First-principles data

β-Si3N4(0001) with 6.0 OH and 6.0 NH per nm², carrying the product of O-H* + Ru(cymene)(chd) → O-Ru(cymene)(chd·H)*, H2 adsorbed, A = 1.50 nm², P = 10 Pa | transition-state theory on HSE06-D3(BJ)//r²SCAN+rVV10 (remark: not checked against measurements; the slab has a lower form) | common logarithm of the fraction of sites occupied by the intact molecule at equilibrium at 250 °C, disregarding reactions: -7.8
bare (0001) face of ruthenium, bis(ethylcyclopentadienyl)ruthenium adsorbed on a full inhibitor layer of (3-aminopropyl)triethoxysilane (bound by APTES → SiC9H22NO3* + ½ H2; 1.3 per nm²), A = 1.57 nm², P = 10 Pa | transition-state theory on rev-vdW-DF2//r²SCAN+rVV10 (remark: not checked against measurements; with estimated vibrations) | common logarithm of the fraction of sites occupied by the intact molecule at equilibrium at 250 °C, disregarding reactions: -7.3
α-cristobalite SiO2(101) with a surface NH2 density of 4.9 nm⁻², reaction N-H* + HfCp(NMe2)3 → N-Hf(NMe2)3* + CpH (HfCp(NMe2)3 = (cyclopentadienyl)tris(dimethylamido)hafnium), A = 1.63 nm², P = 10 Pa | transition-state theory on rev-vdW-DF2//r²SCAN+rVV10 (remark: this method missed its lab check on sticking probabilities; a higher saddle may lie on the way; a lower path may exist; the slab has a lower form; the surface is metastable, as it has a lower form; with estimated vibrations) | common logarithm of the net per-site reaction rate in s⁻¹ at 150 °C, competition from other reactions ignored: -14.5 | common logarithm of the net per-site reaction rate in s⁻¹ at 250 °C, competition from other reactions ignored: -12.5 | common logarithm of the net per-site reaction rate in s⁻¹ at 350 °C, competition from other reactions ignored: -11.2 | common logarithm of the net per-site reaction rate in s⁻¹ at 450 °C, competition from other reactions ignored: -10.2
amorphous HfO2 surface with 6.7 F atoms per nm², reaction HfCl4 → HfCl3* + Cl*, 1.19 nm² of surface per supercell | rev-vdW-DF2//r²SCAN+rVV10 (remark: r2SCAN+rVV10 missed its lab check on barriers; a lower path may exist; an unconfirmed saddle; includes a rearrangement of the surface; one patch of a glass that a learned potential made; the saddle may be that of another motion; the slab has a lower form) | energy barrier with respect to the adsorbed state: 0.50 eV
bare (110) face of tungsten, H2 adsorbed on a full inhibitor layer of ethanethiol (bound by EtSH → C2H5S* + ½ H2; 6.1 per nm²), 1.48 nm² of surface per supercell | transition-state theory on rev-vdW-DF2//r²SCAN+rVV10 (remark: r2SCAN+rVV10 missed its lab check on layers' densities and losses) | decadic logarithm of the molecular desorption rate constant in s⁻¹ at 150 °C: 11.5 | decadic logarithm of the molecular desorption rate constant in s⁻¹ at 250 °C: 11.4 | decadic logarithm of the molecular desorption rate constant in s⁻¹ at 350 °C: 11.3 | decadic logarithm of the molecular desorption rate constant in s⁻¹ at 450 °C: 11.2
clean W(110) surface versus an a-HfO2 surface with 6.7 OH groups per nm², initial uptake of tris(cyclopentadienyl)lanthanum with no inhibitor, precursor supplied at 10 Pa | transition-state theory on r²SCAN+rVV10 (no better than guessing on published processes) (remark: this method missed its lab check on sticking probabilities; first steps on ideal surfaces, not a film's selectivity; one patch of a glass that a learned potential made; this approach missed its lab check on selectivity; uptake on W(110) may be too high) | orders of magnitude by which uptake on W(110) is faster than on HfO2 at 150 °C: 0.0 | orders of magnitude by which uptake on W(110) is faster than on HfO2 at 250 °C: 0.0 | orders of magnitude by which uptake on W(110) is faster than on HfO2 at 350 °C: 0.0
bare (0001) face of cobalt, reaction [C4H9O3P]H* + Ru(EtCp)2 → [C4H9O3P]Ru(EtCp)* + EtCpH (Ru(EtCp)2 = bis(ethylcyclopentadienyl)ruthenium) at a full inhibitor layer of butylphosphonic acid (bound by BuPO3H2 → PC4H10O3* + ½ H2; 5.4 per nm²), less one molecule per cell,, A = 1.47 nm², P = 10 Pa | transition-state theory on r²SCAN+rVV10 (remark: not checked against measurements; from a constrained structure, not a true saddle; with estimated vibrations) | log10 of the prefactor of the reaction from the adsorbed state in s⁻¹ at 250 °C: 13.1 | base-10 logarithm of the unimolecular rate constant from the adsorbed state in s⁻¹ at 250 °C: -21.9
clean TiN(100) surface, reaction [CHO2]* + Mo(CO)6 → [CHO2]Mo(CO)5* + CO at a full inhibitor layer of HCOOH (bound by HCOOH → CHO2* + ½ H2; 5.6 per nm²), less one molecule per cell,, 1.78 nm² of surface per supercell | r²SCAN+rVV10 (remark: not checked against measurements; from a constrained structure, not a true saddle) | transition-state energy relative to the separated reactants: 0.67 eV
bare (111) face of copper, H2O adsorbed on a full inhibitor layer of butanoic acid (bound by nPrCOOH → C4H7O2* + ½ H2; 6.1 per nm²), 1.48 nm² of surface per supercell | r²SCAN+rVV10 (remark: this method missed its lab check on layers' densities and losses; includes a rearrangement of the surface) | molecular adsorption energy (negative if bound): -0.84 eV
Si0.5Ge0.5(100), with OH on each dimer's Si and H on its Ge, on alternate sides of the row, reaction Ru(tmm)(CO)3 → Ru(tmm)(CO)2* + CO (Ru(tmm)(CO)3 = tricarbonyl(trimethylenemethane)ruthenium), 1.22 nm² cell, gas at 10 Pa | transition-state theory on r²SCAN+rVV10 (remark: this method missed its lab check on sticking probabilities; one random arrangement of the alloy; with estimated vibrations) | common logarithm of the net per-site reaction rate in s⁻¹ at 150 °C, competition from other reactions ignored: -14.7 | common logarithm of the net per-site reaction rate in s⁻¹ at 250 °C, competition from other reactions ignored: -12.2 | common logarithm of the net per-site reaction rate in s⁻¹ at 350 °C, competition from other reactions ignored: -10.5 | common logarithm of the net per-site reaction rate in s⁻¹ at 450 °C, competition from other reactions ignored: -9.2
amorphous WO3, OH coverage 4.1 nm⁻² (native WOx model), reaction O-[C5H13O2Si]* + HfCl4 → O-HfCl3* + [C5H13O2Si]Cl at a full inhibitor layer of trimethoxy(propyl)silane (bound by Si(nPr)(OMe)3 + H* → SiC5H13O2* + CH4O; 2.0 per nm²), A = 1.46 nm², P = 10 Pa | transition-state theory on r²SCAN+rVV10 (remark: not checked against measurements; from a constrained structure, not a true saddle; one patch of a glass that a learned potential made; the separated products may be too high; with estimated vibrations) | common logarithm of the net per-site reaction rate in s⁻¹ at 150 °C, competition from other reactions ignored: -18.9 | common logarithm of the net per-site reaction rate in s⁻¹ at 250 °C, competition from other reactions ignored: -15.4 | common logarithm of the net per-site reaction rate in s⁻¹ at 350 °C, competition from other reactions ignored: -13.0
bare (110) face of molybdenum, reaction Si(NCO)4 → Si(NCO)3* + NCO* at a full inhibitor layer of aniline (bound by aniline → C6H6N* + ½ H2; 2.6 per nm²), A = 1.54 nm², P = 10 Pa | transition-state theory on optB88-vdW//r²SCAN+rVV10 (remark: not checked against measurements; an unconfirmed saddle; the product can fall back, so it assumes a further step that takes 1 s; with estimated vibrations) | common logarithm of the net per-site reaction rate in s⁻¹ at 150 °C, competition from other reactions ignored: -23.2 | common logarithm of the net per-site reaction rate in s⁻¹ at 250 °C, competition from other reactions ignored: -22.6 | common logarithm of the net per-site reaction rate in s⁻¹ at 350 °C, competition from other reactions ignored: -22.1
Ge(100)-(2×1), with one H on each dimer atom, MoO2Cl2 adsorbed, 1.28 nm² cell | optB88-vdW//r²SCAN+rVV10 (remark: not checked against measurements) | molecular adsorption energy (negative if bound): -0.53 eV
bare Ru(0001) versus α-cristobalite SiO2(101) with 4.9 Si-H per nm², initial uptake of RuO4 with no inhibitor, precursor supplied at 10 Pa | transition-state theory on optB88-vdW//r²SCAN+rVV10 (no better than guessing on published processes) (remark: r2SCAN+rVV10 missed its lab check on sticking probabilities; first steps on ideal surfaces, not a film's selectivity; this approach missed its lab check on selectivity; uptake on H-terminated cristobalite may be too low; uptake on Ru(0001) may be too high) | log10 of the uptake rate on Ru(0001) over that on H-terminated cristobalite (150 °C): 4.6 | log10 of the uptake rate on Ru(0001) over that on H-terminated cristobalite (250 °C): 4.3 | log10 of the uptake rate on Ru(0001) over that on H-terminated cristobalite (350 °C): 4.1
amorphous Al2O3 surface with an OH density of 7.2 nm⁻², reaction O-H* + ZnEt2 → O-ZnEt* + C2H6 (ZnEt2 = diethylzinc) at a full inhibitor layer of aniline (bound by aniline + OH* → C6H6N* + H2O; 4.5 per nm²), A = 1.11 nm², P = 10 Pa | transition-state theory on HSE06-D3(BJ)//r²SCAN+rVV10 (remark: not checked against measurements; one patch of a glass that a learned potential made; the slab has a lower form; with estimated vibrations) | Arrhenius parameter E_a for the rate constant from the adsorbed state at 250 °C: 1.90 eV | base-10 logarithm of the unimolecular rate constant from the adsorbed state in s⁻¹ at 250 °C: -6.6 | lg(k_rev/s⁻¹), T = 250 °C: -13.1 | log10 of the reactive sticking probability at 250 °C: -19.9